Computed values

Bi2Y4N [I4/mmm]
functional: r²SCAN+rVV10
reflectance (450 nm): 35 %
reflectance (550 nm): 26 %
reflectance (633 nm): 26 %
reflectance (650 nm): 28 %

CuY8Se7 [Fm-3m]
functional: DFT (r2SCAN)
interband ε2 (3 eV): 3.2
interband ε2 (5 eV): 6.9

Pt2TiMg [P4/mmm]
functional: DFT (r2SCAN)
mean Bader charge (Mg): 1.60 e
mean Bader charge (Ti): 1.50 e
mean Bader charge (Pt): -1.55 e

(H3O)Fe(AsF6)2F [Pnma]
functional: r²SCAN+U+rVV10
energy above hull: 28 meV/atom
density: 3.45 g/cm³

Sc2Ga3 [Fdd2]
functional: DFT (r2SCAN)
resistivity times mean free path along worst axis: 28.6 ×10⁻¹⁶ Ω m²

In5Au2Sc4 [P2/m]
functional: DFT (r2SCAN)
unscreened plasma energy of free electrons: 3.84 eV
least unscreened plasma energy over polarisations: 2.85 eV
lowest plasmon: 12.50 eV
plasmonic quality −ε1/ε2 at 633 nm: 0.19
sunlight absorbed by an opaque piece: 40 %
daylight through a 10 nm film: 27 %

Al2PtIrNi2Zr2 [P-4m2]
functional: DFT (r2SCAN)
states at the Fermi level per eV per atom of its element (Zr 4d): 0.33
states at the Fermi level per eV per atom of its element (Ni 3d): 0.53
states at the Fermi level per eV per atom of its element (Ir 5d): 0.31
states at the Fermi level per eV per atom of its element (Pt 5d): 0.16
states at the Fermi level per eV per atom of its element (Al 3p): 0.18

FeAgF4 [Pmna]
functional: r²SCAN+U
volume: 13.5 Å³ per atom

Li7Nb12O24 [P-1]
functional: hybrid DFT (HSE06)
sizes of the largest moments within atomic spheres (Nb): 0.23 μB

NbPuRbO6 [C2]
functional: DFT (r2SCAN)
mean electron mass: 41.00 electron masses

Ru2Sr2Ge2C [C2/m]
functional: DFT (r2SCAN)
nearest neighbours (Ru–C): 1.86 Å
nearest neighbours (Ru–Ge): 2.45 Å
nearest neighbours (Sr–C): 2.87 Å

nickel(IV) oxide [R-3m]
functional: r²SCAN+U+rVV10
remark: elastically unstable
elastic constant (C11): 359 GPa
elastic constant (C12): 82.0 GPa
elastic constant (C13): 9.5 GPa
elastic constant (C33): 38.0 GPa
elastic constant (C44): -6.5 GPa
elastic constant (C14): 1.0 GPa

MnTl2RbCl6 [P21/c]
functional: r²SCAN+U+rVV10
sizes of spin moments (with spin-orbit coupling, Mn): 3.83 μB
net spin moment (with spin-orbit coupling): 4.00 μB per formula unit

Pu3ScNa4S8 [R-3m]
functional: DFT (r2SCAN)
hole mass (in the ab plane): 36 m_e

strontium manganese diphosphate [P21/c]
functional: r²SCAN+U
electron mass (at 21° from [10−1]): 0.56 m_e
electron mass (across that direction): 0.60 m_e

Ca2CuP2O8 [C2/m]
functional: r²SCAN+U
quadrupole coupling size (Cu): 46.4 MHz
highest NQR line (Cu): 23.3 MHz
field gradient Vzz (P): -2.50 ×10²¹ V/m²
field gradient's asymmetry (P): 0.83

Y6BSe3S2 [C2/m]
functional: DFT (r2SCAN)
permittivity at 633 nm (ε1): 0.63
permittivity at 633 nm (ε2): 6.0

C7H6N2 [P21]
functional: r²SCAN+rVV10
nearest neighbours (H–N): 1.03 Å
nearest neighbours (C–H): 1.08 Å
nearest neighbours (C–N): 1.33 Å
nearest neighbours (C–C): 1.38 Å

GaLa3O6 [Cmc21]
functional: DFT (r2SCAN)
mean electron mass: 0.72 electron masses

SrCu6Sb4 [P-6]
functional: DFT (r2SCAN)
states at Fermi level with spin-orbit coupling: 0.38 per eV per atom

In2Ca5N4 [Cmce]
functional: DFT (r2SCAN)
shear modulus: 48.2 GPa
Young's modulus: 118 GPa
Poisson ratio: 0.23
density: 3.88 g/cm³
hydrostatic bulk modulus: 71.6 GPa
universal anisotropy index: 0.10

AuSc2S [Cmcm]
functional: DFT (r2SCAN)
width of hyperbolic range: 0.00 eV
mean interband ε2 from 800 to 2500 nm: 27

Bi4Pd [P4/nbm]
functional: r²SCAN+rVV10
absorption of a small sphere in water (400 to 700 nm): 11 μm²/μm³
absorption of a small sphere in water (700 to 1350 nm): 3.6 μm²/μm³

CrAgTl2Cl6 [C2/m]
functional: r²SCAN+U+rVV10
mean electron mass: 1.10 electron masses